Formula  Space group  System  expt.  Functional  Remark  Surface formation energy [J m⁻²]
BiTaO4  I41/amd  (110) surface, 5.3 Å film  -  PBE  doubtful: it includes the strain energy of another functional's geometry  0.47
Co  Fm-3m  (001) surface, 3.5 Å film  Co (Fm-3m): mean surface energy 2.282 J/m² (high temperature, near melting point)  WC  doubtful: it includes the strain energy of another functional's geometry  2.80
tetragonal AlGa₂P₃  I4̄m2  (100) face, 7.7 Å film  -  PET-OMAD-S (machine-learned potential)  -  0.92
tetragonal ordered Sc₀.₅In₀.₅N  P4/mmm  (110) face, 11.4 Å film  -  r2SCAN+rVV10  -  1.34
anti-K2NiF4-type As₂Ca₄O  -  (100) face, 9.0 Å film  -  WC  doubtful: it includes the strain energy of another functional's geometry  0.96
zinc-blende AlN  -  (110) face, 6.2 Å film  -  PBE  -  2.20
orthorhombic NiPdV  Imm2  (110) face, 6.5 Å film  -  PBEsol  doubtful: it includes the strain energy of another functional's geometry  2.44
orthorhombic Hg₂S₄SeZn₃  Imm2  (010) face, 7.9 Å film  -  PET-OMAD-S (machine-learned potential)  -  0.34
orthorhombic PdSn  -  (001) face, 6.3 Å film  -  r2SCAN+SOC  doubtful: it includes the strain energy of another functional's geometry  0.97
monoclinic ordered Ge₀.₅Si₀.₅O₂  P2₁/c  (010) face, 4.4 Å film  -  PBE  -  0.77
orthorhombic CoSiV  Pnma  (010) face, 3.6 Å film  -  PET-OMat-S (machine-learned potential)  -  2.46
orthorhombic ordered In₀.₄Al₀.₆P  Imm2  (100) face, 6.0 Å film  -  PBEsol  -  0.91
alpha-P₂Zn  -  (001) face, 4.6 Å film  -  PW91  doubtful: it includes the strain energy of another functional's geometry  0.51
trigonal Al₂InNP₂  P3m1  (112̄0) face, 7.5 Å film  -  PBE  -  0.21
InGaPSb  P3m1  (11-20) surface, 6.3 Å film  -  PET-MAD-S 1.6 (machine-learned potential)  -  0.38
TaTe4  P4/mcc  (100) surface, 6.6 Å film  -  r2SCAN  -  0.12
HfCuGe  I4/mmm  (001) surface, 6.7 Å film  -  LDA  doubtful: it includes the strain energy of another functional's geometry  2.00
hexagonal ordered Sn₀.₅Ge₀.₅  P6₃/mmc  (112̄0) face, 6.2 Å film  -  PBE  -  0.47
rutile O₂Ti  -  (100) face, 11.6 Å film  O2Ti (rutile, P42/mnm): mean surface energy 2.2 J/m² (calorimetry)  WC  -  0.92
tetragonal InN₄ScY₂  I4/mmm  (100) face, 9.5 Å film  -  LDA  doubtful: it includes the strain energy of another functional's geometry  1.22
Cd2SSe  P3m1  (11-20) surface, 10.5 Å film  -  Stillinger-Weber (force field)  -  0.84
trigonal CSi₃  P3m1  (112̄0) face, 5.1 Å film  -  PBE+D3(BJ)  doubtful: it includes the strain energy of another functional's geometry  1.23
tetragonal Al₂As₃Ga  I4̄m2  (100) face, 4.0 Å film  -  TPSS  doubtful: it includes the strain energy of another functional's geometry  0.55
hexagonal GeO₂  -  (0001) face, 9.6 Å film  -  SevenNet-0 (machine-learned potential)  -  0.52